Calculations on BHCl₂ on the (111) surface of iridium with detailed balance with unit sticking on rev-vdW-DF2 (remark: this method missed its lab check on binding energies; some starts fell apart, so it may be short-lived) yield a lg(k_des/s⁻¹) at T = 200 °C of 4.0, a lg(k_des/s⁻¹) at T = 300 °C of 6.2 and a lg(k_des/s⁻¹) at T = 400 °C of 7.8.
Calculations on CO₂ adsorbed on tetragonal MoSi₂(110) with mixed Mo/Si termination with detailed balance with unit sticking on rev-vdW-DF2 (remark: this method missed its lab check on binding energies) yield a lg(k_des/s⁻¹) at T = 200 °C of 6.8, a lg(k_des/s⁻¹) at T = 300 °C of 8.5 and a lg(k_des/s⁻¹) at T = 400 °C of 9.7.
Calculations on surface-bound HCHO on aluminum-terminated RuAl(100) with detailed balance with unit sticking on r2SCAN+rVV10//rev-vdW-DF2 (remark: the same calculation in rev-vdW-DF2 missed its lab check on binding energies) yield a lg(k_des/s⁻¹) at T = 200 °C of -2.1, a lg(k_des/s⁻¹) at T = 300 °C of 1.2 and a lg(k_des/s⁻¹) at T = 400 °C of 3.5.
With detailed balance with unit sticking on r2SCAN+rVV10//rev-vdW-DF2, we obtain for C₆H₆ on the (321) surface of molybdenum (remark: the same calculation in rev-vdW-DF2 missed its lab check on binding energies) a lg(k_des/s⁻¹) at T = 200 °C of -13.5, a lg(k_des/s⁻¹) at T = 300 °C of -8.2 and a lg(k_des/s⁻¹) at T = 400 °C of -4.5.
With detailed balance with unit sticking on rev-vdW-DF2, we obtain for SiFI₃* on mixed Ru/Si-terminated RuSi(110) (CsCl structure) (remark: this method missed its lab check on binding energies; some starts fell apart, so it may be short-lived) a lg(k_des/s⁻¹) at T = 200 °C of 6.0, a lg(k_des/s⁻¹) at T = 300 °C of 7.9 and a lg(k_des/s⁻¹) at T = 400 °C of 9.2.
Calculations on Al(C₂H₅)Cl₂ on Al-terminated θ-CuAl₂(001) with detailed balance with unit sticking on RPBE//rev-vdW-DF2 (remark: the same calculation in rev-vdW-DF2 missed its lab check on binding energies) yield a lg(k_des/s⁻¹) at T = 200 °C of 9.2, a lg(k_des/s⁻¹) at T = 300 °C of 10.5 and a lg(k_des/s⁻¹) at T = 400 °C of 11.5.
With detailed balance with unit sticking on optB88-vdW//rev-vdW-DF2, we obtain for HCl on the (111) surface of copper (remark: the same calculation in rev-vdW-DF2 missed its lab check on binding energies) a lg(k_des/s⁻¹) at T = 200 °C of 11.3, a lg(k_des/s⁻¹) at T = 300 °C of 11.6 and a lg(k_des/s⁻¹) at T = 400 °C of 11.8.
Calculations on Al(CH3CH(CH2)CH3)2(CH2CHCH2) adsorbed on Al/Ir-terminated IrAl(110) with detailed balance with unit sticking on r2SCAN+rVV10//rev-vdW-DF2 (remark: the same calculation in rev-vdW-DF2 missed its lab check on binding energies; a pose with a barely broken bond is lower; some starts fell apart, so it may be short-lived) yield a lg(k_des/s⁻¹) at T = 200 °C of -14.8, a lg(k_des/s⁻¹) at T = 300 °C of -8.6 and a lg(k_des/s⁻¹) at T = 400 °C of -4.3.